formula & space group & case & functional & electronic density of states near the Fermi level (within about 0.2 eV) [states/eV per atom] & Fermi velocity averaged over the Fermi surface [10⁵ m/s] & elastic stiffness coefficient c$_{11}$ [GPa] & elastic stiffness coefficient c$_{12}$ [GPa] & elastic stiffness coefficient c$_{13}$ [GPa] & elastic stiffness coefficient c$_{33}$ [GPa] \\
\hline
PdAuP$_{2}$ & P-3m1 & under an applied pressure of 2 GPa & r²SCAN & 0.426 & 6.361 & 168.1 & 132.5 & 107.5 & 259.0 \\